Task: estimate the RPBE//rev-vdW-DF2 result for the reaction Ta(CH3)3Cl2* + SiH3* → Ta(CH3)3Cl* + SiH3Cl* on Si-terminated TaSi2(10-12) (remark: further bonds break past the saddle).
Answer: activation barrier from reactants adsorbed at infinite separation 1.29 eV

Q: What does r2SCAN-D4/SMD//B3LYP-D4 give for the aqueous cleavage of the Si-O bond of Si(OH)3-OAs(OH)2 (a cluster model of arsenic-doped oxide) by F⁻ (1 M etchant, 3 more waters treated explicitly, associative channel) (remark: this method missed its lab check; the change with temperature is unreliable)?
A: The log10 of the Eyring rate constant per bond (s⁻¹) at 80 °C and 1 M etchant is 6.1.

Q: What does harmonic transition-state theory on optB88-vdW//rev-vdW-DF2 give for SiH3N(CH3)2* → N(CH3)2* + SiH3* on Si-terminated IrSi(011) (b < a < c) (remark: the same calculation in rev-vdW-DF2 missed its lab check on barriers; it probably has a faster way to split; only an estimate, as no saddle converged)?
A: The lg(k_rev/s⁻¹) at 300 °C, site-normalised, unit coverages is 2.9 and the log10 of the reactive sticking coefficient at 300 °C is 0.0.

Q: What does ωB97M-V//ωB97X-D3(BJ) give for the gas-phase dissociation MoO2Cl(OEt)⁻ → MoOCl(OEt) + O⁻ (remark: not checked against measurements; unsure, as CCSD(T) disagrees)?
A: The fragmentation energy at 0 K is 6.64 eV.

Task: estimate the r2SCAN molecular dynamics result for one impact of a neutral 42 eV Ar atom on C(0001) (graphite) (at normal incidence, aiming point 0.1 Å from the center of the largest gap between surface atoms, line of incidence 1.32 and 1.36 Å from two surface C atoms, substrate at 0 K, depths relative to the highest substrate atom, positive into the substrate) (remark: the total energy wasn't well conserved; one trajectory, not a mean).
Answer: potential energy change at 0.9 fs -0.02 eV, potential energy change at 5.5 fs 0.46 eV, potential energy change at 10.1 fs 3.83 eV, potential energy change at 15.2 fs 15.49 eV, potential energy change at 17.7 fs 21.24 eV and potential energy change at 24.9 fs 24.60 eV

Q: What does r2SCAN ΔSCF give for an In atom (with a share of the trapped electrons; neighbours O at 2.18, 2.21 and 2.21 Å; nearest metal Zn at 2.65 Å; 3.98 Å from the defect) at an O vacancy holding one H (charge -1; as H on metal; the missing O was bonded to 2 In and 2 Zn; nearest metals Zn at 1.8 Å, Zn at 1.9 Å, In at 2.1 Å, In at 2.5 Å and Zn at 3.6 Å) in amorphous phase of In-Ga-Zn-O with 4:2:3 cation stoichiometry (remark: not checked against measurements; a learned potential made the glass; it may ionize in a larger cell; metals trap two of the electrons, and in HSE06 such forms are almost never as stable as charge +1; without the cell's charged background, about 0.2 eV higher per unit of positive charge)?
A: The ΔEB(In 3d) with respect to the pristine-film In average is -0.33 eV.

Task: estimate the r2SCAN+rVV10 result for B3-type GaN with Yb at 4.17% cation-site occupancy (no applied stress, one SQS realization with cell contents Ga46Yb2N48) (remark: not checked against measurements).
Answer: a-axis length 4.516 angstrom

Q: What does DFT-r2SCAN give for wurtzite-type Al0.67Sc0.33N doped with calcium on 8.33% of the cation sites and oxygen on 8.33% of the anion sites (zero stress, one Al28Sc16Ca4N44O4 SQS supercell, best unconstrained minimum-energy path found for switching 48 f.u.) (remark: not checked against measurements)?
A: The ferroelectric switching barrier is 63.9 meV per formula unit.

Q: What does DD-PBE0 on HSE06 geometries give for a complex of a Ga vacancy defect and a P vacancy defect in zinc blende GaP (charge -1, spin 1/2, about Cs symmetry, nucleus: Ga with 3 P at 2.31 to 2.32 Å, 4.21 Å from the atom with the most spin) (remark: this charge is never the stable one)?
A: The spin-up minus spin-down electron count in the atom's Voronoi cell is 0.151 electrons.

Task: estimate the DFT-HSE06 result for vanadium replacing In in bixbyite In2O3 (lowest formation energy configuration for each q) (remark: the supercell may bias an open shell's anisotropy; not checked against measurements).
Answer: (dE_f/dε_∥)_min over orientations, (001) biaxial strain, tension positive, q = +1, EF = E_VBM 80 meV/%, (dE_f/dε_∥)_max over orientations, (001) biaxial strain, tension positive, q = +1, EF = E_VBM 106 meV/%, strain derivative of the defect formation energy for uniaxial stress along [110] (tensile strain positive), charge state +1, EF at the VBM, minimum over defect orientations 15 meV/% and max. dE_f/dε over orientations (uniaxial stress ∥ [110], tensile ε > 0, q = +1, EF = E_VBM) 39 meV/%

Task: estimate the LAK on r2SCAN geometries result for an H atom (of a hydroxyl; nearest O at 0.967 and 2.25 Å; its O has In at 2.24 Å (which has 6 O), In at 2.40 Å (6 O), In at 2.44 Å (6 O)) at an O vacancy holding two H (charge +2; as one H on metal and a hydroxyl; the missing O was bonded to 4 In; nearest metals In at 2.1 Å, In at 2.2 Å, In at 2.3 Å, In at 2.3 Å and In at 3.4 Å) in amorphous phase of In-Ga-Zn-O with 10:1:1 cation stoichiometry (remark: such values missed their lab check, which had only other elements; a learned potential made the glass).
Answer: ²H QCC (C_Q) 0.301 MHz and ηQ 0.05

Q: What does transition-state theory on rev-vdW-DF2//r2SCAN+rVV10 give for the reaction MoCl5 → MoCl4* + Cl* at a full inhibitor layer of aniline (bound by aniline + OH* → C6H6N* + H2O; 4.2 per nm²), less one molecule per cell, on a-HfO2 with a surface OH coverage of 6.7 per nm² (at a gas pressure of 10 Pa, in a 1.19 nm² simulation cell) (remark: not checked against measurements; from a constrained structure, not a true saddle; in the adsorbed product the ligand only bridges to the surface; one patch of a glass that a learned potential made; the product can fall back, so it assumes a further step that takes 1 s; with estimated vibrations)?
A: The log10 of the net rate per site in s⁻¹ at 250 °C, for this reaction in the absence of competing ones is -6.6, the log10 of the net rate per site in s⁻¹ at 400 °C, for this reaction in the absence of competing ones is -8.2 and the log10 of the net rate per site in s⁻¹ at 550 °C, for this reaction in the absence of competing ones is -9.2.

Task: estimate the DFT-r2SCAN result for an In atom (neighbours O at 2.06, 2.16, 2.19, 2.27, 2.36 and 2.60 Å; nearest metal In at 3.40 Å; 4.03 Å from the defect) at an O vacancy (charge +1; the missing O was bonded to 1 In, 1 Ga and 2 Zn; nearest metals In at 1.8 Å, Zn at 2.2 Å, Zn at 2.6 Å, Ga at 3.0 Å and Ga at 3.6 Å) in amorphous phase of In-Ga-Zn-O with 3:1:2 cation stoichiometry (remark: not checked against measurements; a learned potential made the glass; this method's Ga and In couplings were 30 to 70% too small in two measured radicals; the isotropic part lacks core polarization; this form is never the stable one in HSE06).
Answer: Fermi contact term for ¹¹⁵In 55.2 MHz, smallest-magnitude principal value of the ¹¹⁵In hyperfine tensor 54.7 MHz, ¹¹⁵In HFCC (intermediate-magnitude principal component) 54.9 MHz and principal ¹¹⁵In hyperfine coupling constant of greatest magnitude 56.0 MHz

Q: What does r2SCAN + Landauer transport give for F at the Σ7 (321) symmetric tilt boundary with a [-111] tilt axis in fcc rhodium (substitutional solute on the Rh site, 3.7 atoms nm⁻²) (remark: this method missed its lab check on pure metals' clean boundaries; the solute changed the boundary's structure; may not be converged)?
A: The additional specific resistance due to the solute is 0.1 fΩ m², the specific resistance is 0.604 fΩ m², the average electron reflection coefficient is 58.2 % and the Landauer conductance per unit area is 0.9645 ×10¹⁵ S/m².

Task: estimate the scalar-relativistic r2SCAN result for the isolated neutral Cs–Hf diatomic system (lowest-lying state found, measured from the free-atom dissociation limit) (remark: not checked against measurements).
Answer: pair interaction energy at an interatomic distance of 0.4 Å 8451.1 eV, pair interaction energy at an interatomic distance of 0.45 Å 5826.5 eV, pair interaction energy at an interatomic distance of 0.5 Å 4153.1 eV, pair interaction energy at an interatomic distance of 0.6 Å 2268.0 eV, pair interaction energy at an interatomic distance of 0.7 Å 1296.3 eV and pair interaction energy at an interatomic distance of 0.8 Å 769.4 eV

Q: What does PBEsol + defect scattering theory give for the O interstitial in tetragonal Zr2Si (I4/mcm, No. 140) (remark: not checked against measurements)?
A: The orientationally averaged specific residual resistivity (dilute limit) is 29.9 μΩ cm per at.%.

Q: What does DFT-HSE06 give for Al_Ga+F near the a-SiO2/a-InGaZnO4 interface (model 2) (2.3 Å from interface 1 on the amorphous InGaZnO4 side) (remark: one site in one model; the passivant doesn't stay bonded at the defect; includes a wider rearrangement of the stack; its depth differs with its charge; this method missed its lab check)?
A: The thermodynamic transition level ε(+1/-1) relative to the valence band maximum of amorphous InGaZnO4 is 1.14 eV.

Task: estimate the RPBE on rescaled r2SCAN geometries result for a free-standing [10-10] nanowire (d = 0.44 nm) of hexagonal MoP (P-6m2, No. 187) (6 atoms per unit cell, composition Mo3P3, T = 300 K, transport along the wire axis) (remark: not checked against measurements; partly reconstructed from the ideal cut).
Answer: ballistic conductance Gb 0.996 G₀, Sharvin conductance per unit cross section GSh/A 0.494 ×10¹⁵ S/m², ballistic conductance per unit area normalised by its bulk value 0.827, relative conductivity σ/σ_bulk (constant-τ approximation, same τ for both) 0.440 and G↑/(G↑ + G↓) in the ballistic limit (↑ = majority spin) 100 %

Task: estimate the ωB97M(2)//PBE0-D3(BJ) result for the gas-phase reaction S(NEtMe)2 → SH(NEtMe) + MeN=CHMe (remark: not checked against measurements).
Answer: Δ‡H at 298 K (one step) 380.8 kJ/mol

Task: estimate the r2SCAN+rVV10 result for a parallel bilayer of SnS2 on ZrS2 with its upper layer shifted 5/6 of the cell's long diagonal from AbC CaB stacking (sites lettered from the bottom, anions in capitals, strained to a common lattice, AbC AbC is at 1/3) (remark: not checked against measurements).
Answer: relative stacking energy (AbC AbC taken as zero) 49.64 meV per unit cell, perpendicular distance between facing atomic planes of neighbouring layers 3.406 angstrom and ΔV (top vacuum − bottom vacuum) 60.7 mV

Q: What does r2SCAN+rVV10 give for orthorhombic antipolar Hf0.5Zr0.5O2 (space group No. 61, Pbca) containing calcium on 3.12% of its cation sites and charge-balancing oxygen vacancies on 1.56% of its O sites (0% biaxial strain relative to the polar phase's (001) plane, lowest-energy orientation for this phase, one Zr16Hf15CaO63 SQS cell)?
A: The effective coordination number of oxygen is 3.4 and the mean bond length of oxygen atoms is 2.141 angstrom.

Q: What does r2SCAN+rVV10 give for an unsupported 5-cation-layer (111) slab cleaved from ferroelectric o-Hf0.5Zr0.5O2 (Pca21) (Ps along c, interleaved Hf and Zr atomic layers, double-sided HCl adsorption, 1 per side per 45 Å² cell) (remark: not checked against measurements; includes the effect of the field from its faces' net charge)?
A: The excess stress per surface in the direction of the 7.14 Å cell edge (positive values tensile) is 0.91 N/m, the excess stress per surface transverse to the 7.14 Å cell edge (positive values tensile) is 1.07 N/m and the absolute off-diagonal in-plane component of the excess stress tensor per face, with one axis along the 7.14 Å cell edge is 0.20 N/m.

Q: What does DFT-PBEsol give for a single copper adatom on Ta(110) whose surface layer is a quarter Mo (remark: not checked against measurements; the added element's arrangement is assumed)?
A: The lowest hopping diffusion barrier is 0.448 eV.

Q: What does ωB97M-V//ωB97X-D3(BJ) give for dissociative ionization of gas-phase PHBr2 by electron impact to give PHBr⁺ + Br + 2e⁻ (remark: not checked against measurements)?
A: The 0 K thermochemical limit for the reaction is 11.48 eV.

Task: estimate the harmonic transition-state theory on r2SCAN+rVV10//rev-vdW-DF2 result for the reaction TiBr4* → TiBr3* + Br* on N/Ti-terminated TiN(100) (remark: the same calculation in rev-vdW-DF2 missed its lab check on barriers).
Answer: log10 of the forward rate constant in s⁻¹ at 200 °C 2.0, log10 of the forward rate constant in s⁻¹ at 300 °C 3.9, log10 of the forward rate constant in s⁻¹ at 400 °C 5.3, lg(k_rev/s⁻¹) at 300 °C, site-normalised, unit coverages 8.3 and log10 of the reactive sticking coefficient at 300 °C 0.0

Task: estimate the harmonic transition-state theory on RPBE//rev-vdW-DF2 result for the elementary step CCCHCCC* + * → CHCCC* + C2* on Mo(321).
Answer: log10 of the forward rate constant in s⁻¹ at 200 °C 5.1, log10 of the forward rate constant in s⁻¹ at 300 °C 6.5, log10 of the forward rate constant in s⁻¹ at 400 °C 7.5 and lg(k_rev/s⁻¹) at 300 °C, site-normalised, unit coverages 1.2

Q: What does LC-ωPBE-D3(BJ)/SMD//B3LYP-D4 give for Ge–Ge bond oxidation in Ge(OH)3-GeH3 (a germanium cluster model) by H2O2 in aqueous solution (with 3 more explicit water molecules and 1 mol dm⁻³ etchant, oxidation in more than one step, not the most favourable route found) (remark: this method missed its lab check; ωB97M-V's barriers for Ge and SiGe are far above those from measured etch rates)?
A: The ΔG‡(25 °C, largest rise from reactants or any earlier minimum) is 175.2 kJ/mol.

Task: estimate the r2SCAN+rVV10 result for a Hf atom (in C6H16HfN2; bonded to 2 N, and to 2 O of the surface) of the adsorbed product of the step O-H* + O-Hf(NEtMe)3* → (O)2Hf(NEtMe)2* + HNEtMe (earlier: Hf(NEtMe)4 binds at O-H and loses NEtMe as HNEtMe) on α-cristobalite SiO2(101) with 4.9 single silanols per nm² (coverage 0.61 per nm²) (remark: the product may have lower forms).
Answer: smallest bonded Hf–N distance 2.01 angstrom, longest Hf–N bond 2.07 angstrom, distance from Hf to the nearest surface O atom 1.95 angstrom, maximum bond length r_max(Hf–O_surf) 1.96 angstrom and height above the topmost non-hydrogen atom of the adsorbate-free surface 0.8 angstrom

Q: What does PBEsol ΔSCF on r2SCAN+rVV10 geometries give for a C atom (bonded to 3 H and O) of intact adsorbed MeOH on clean W(110) (adsorption density 0.88 nm⁻²) (remark: its lab check passed, but had no case like this)?
A: The C 1s binding energy (referenced to the Fermi level, calibrated to one measured line) is 286.44 eV.

Q: What does r2SCAN+rVV10 give for orthorhombic antipolar Hf0.5Zr0.5O2 (space group No. 61, Pbca) containing cobalt on 3.12% of its cation sites and charge-balancing oxygen vacancies on 1.56% of its O sites (no applied stress, one SQS realization with cell contents Zr16Hf15CoO63)?
A: The average Bader charge of Co is 1.36 e, the average Bader charge of Hf is 2.73 e, the average Bader charge of Zr is 2.69 e and the average Bader charge of O is -1.35 e.

Q: What does harmonic transition-state theory on optB88-vdW//rev-vdW-DF2 give for the reaction AlCpCl2* → AlCpCl* + Cl* on Al-terminated Al3Ta(110) (remark: the same calculation in rev-vdW-DF2 missed its lab check on barriers)?
A: The log10 of the forward rate constant in s⁻¹ at 200 °C is 8.4, the log10 of the forward rate constant in s⁻¹ at 300 °C is 9.2, the log10 of the forward rate constant in s⁻¹ at 400 °C is 9.8, the lg(k_rev/s⁻¹) at 300 °C, site-normalised, unit coverages is 12.8 and the log10 of the reactive sticking coefficient at 300 °C is 0.0.

Task: estimate the DFT-HSE06 result for Nb/N co-substituted polar orthorhombic ZrO2, Nb at 6.25% of the cation sublattice and N at 3.12% of the anion sublattice (no applied stress, one SQS realization with cell contents Zr30Nb2O62N2) (remark: not checked against measurements).
Answer: a-axis length 5.269 angstrom, cell parameter b 5.046 angstrom and unit-cell edge c 5.079 angstrom